Computed values

We ran DFT (r2SCAN) on InScO(10-11) surface in R-3m, No. 166 and found that its vacuum work function is 3.59 eV.
When LaSrC4(10-1) surface in P2/c, No. 13 is calculated with DFT (r2SCAN), the vacuum work function is 2.33 eV.
When the (113) surface of TiPt4Zn2Al in P4/mmm is calculated with DFT-PBEsol, the vacuum work function is 4.60 eV.
We ran DFT (r2SCAN) on the (110) surface of alpha-ThSi2-type LaSi2 in I41/amd and found that its vacuum work function is 3.55 eV.
When the (110) surface of Fe2NiBe2Ga in P4/mmm is calculated with DFT (r2SCAN), the vacuum work function is 4.84 eV.
We ran DFT-PBEsol on nickel(II) sulfide(110) surface in P213, No. 198 (spin-restricted) and found that its vacuum work function is 5.20 eV.
We ran DFT (r2SCAN) on Pd3NaH4(010) surface in Pbam, No. 55 and found that its vacuum work function is 3.20 eV.
We ran DFT (r2SCAN) on AlCr4B4(121) surface in Immm, No. 71 and found that its vacuum work function is 4.91 eV.
When InVNb2Sc2(110) surface in P4/mmm, No. 123 is calculated with DFT-PBEsol, the vacuum work function is 4.09 eV.
When BeTcSc2(110) surface in Fm-3m, No. 225 is calculated with DFT (r2SCAN), the vacuum work function is 3.47 eV.
We ran DFT (r2SCAN) on the (211) surface of Ba2MgNbO6 in Fm-3m and found that its vacuum work function is 5.80 eV.
When gamma-CuTi(001) surface in P4/nmm, No. 129 is calculated with DFT (r2SCAN), the vacuum work function is 4.50 eV.
When Ag2SrBaO4(102) surface in P4/mmm, No. 123 is calculated with DFT (r2SCAN), the vacuum work function is 4.32 eV.
When Hf9Mg5N14(10-1) surface in C2/m, No. 12 is calculated with DFT (r2SCAN), the vacuum work function is 2.05 eV.
We ran DFT (r2SCAN) on the (100) surface of BaAl3 in Cmcm and found that its vacuum work function is 3.11 eV.
When Ga2Pt2Ge(01-12) surface in P-3m1, No. 164 is calculated with DFT (r2SCAN), the vacuum work function is 4.61 eV.
When GaCd2Mg4Li(321) surface in I4/mcm, No. 140 is calculated with DFT (r2SCAN), the vacuum work function is 3.70 eV.
We ran DFT-PBEsol on the (10-10) surface of Hf5OsGe3 in P63/mcm and found that its vacuum work function is 4.20 eV.
When Ru2TiSc(110) surface in P4/mmm, No. 123 is calculated with DFT-PBEsol, the vacuum work function is 4.25 eV.
We ran r2SCAN+rVV10 on Nb5SiSb2(100) surface in Cmcm, No. 63 and found that its vacuum work function is 4.50 eV.
We ran DFT (r2SCAN) on Cu8Ba3TlTe2Se6(001) surface in P4/mmm, No. 123 and found that its vacuum work function is 2.72 eV.
When BiNd2(112) surface in I4/mmm, No. 139 is calculated with r2SCAN+rVV10, the vacuum work function is 3.34 eV.
We ran DFT (r2SCAN) on dimolybdenum boride(101) surface in I4/m, No. 87 and found that its vacuum work function is 3.98 eV.
When W3Ta2Si10(401) surface in C2/m, No. 12 is calculated with DFT (r2SCAN), the vacuum work function is 4.39 eV.